Compound  System  Functional  Remark  Result
the reaction Rh(acac)(cod)* → Rh(cod)* + acac* on Rh(111) precovered with 4.5 C2H5 per nm²  1.57 nm² cell, acac: acetylacetonate, cod: 1,5-cyclooctadiene  harmonic transition-state theory on RPBE//rev-vdW-DF2  the barrier may be too high, as the path starts above the reactants' lowest state; may be too fast, as any rise to the separated fragments isn't counted  log10 of the reaction probability per collision from the gas (300 °C, if the layer doesn't block it) -55.8
the reaction Ir(hfac)(CO)2* → Ir(hfac)(CO)* + CO* on Ir(111) precovered with 23.0 B per nm²  1.61 nm² cell, hfac: hexafluoroacetylacetonate  harmonic transition-state theory on rev-vdW-DF2  this method missed its lab check on clean surfaces' barriers; the layer has a lower arrangement that the search missed; the surface itself rearranges; the layer rearranges into a higher form than its reference, and a lower one may exist; the search may have missed a lower arrangement of the layer; may be too fast, as any rise to the separated fragments isn't counted  log10 of the reaction probability per collision from the gas (300 °C) 0.0